Simulation summary

When In5P3As2 in Imm2 is calculated with PET-OMAD-S+D3(BJ) (machine-learned potential), the volume is 25.7 Å³/atom. When PdCoK2F6 in P4/mmm is calculated with DFT (LDA), the calculated band gap is 0.00 eV. We ran DFT-PBEsol on NbSiBi in P4/nmm and found that its density of states within about 0.2 eV of the Fermi level is 0.283 states/eV per atom, its shear modulus (Hill average) is 88.52 GPa, its Young's modulus (Hill average) is 215.3 GPa, its elastic constant C11 is 225.6 GPa, its elastic constant C12 is 92.18 GPa and its elastic constant C13 is 78.28 GPa. We ran LDA (VWN) on NiVAs2 in Pmn21 and found that its density of states within about 0.2 eV of the Fermi level is 0.923 states/eV per atom and its largest spin moment on one atom is 0.001 μB.